Calculated properties

Task: estimate the DFT-r2SCAN result for Hg3SiF6 (C2/m, monoclinic).
Answer: computed Kane parameter Ep for the transition across the lowest direct bandgap 3.94 eV

Q: What does DFT-r2SCAN give for HgAsS3 (P-1, triclinic) (gap: HSE06, wavelength: 589, thickness: 500)?
A: The computed Kane parameter Ep for the transition across the lowest direct bandgap is 0.19 eV.

Task: estimate the r2SCAN+rVV10 result for alpha-LaS2 (P21/c).
Answer: computed Kane parameter Ep for the transition across the lowest direct bandgap 0.00 eV

Q: What does r2SCAN+rVV10 give for Rb2Li2TiTe4 (P42/mcm, tetragonal) (gap: HSE06, wavelength: 589, thickness: 500)?
A: The computed Kane parameter Ep for the transition across the lowest direct bandgap is 0.00 eV.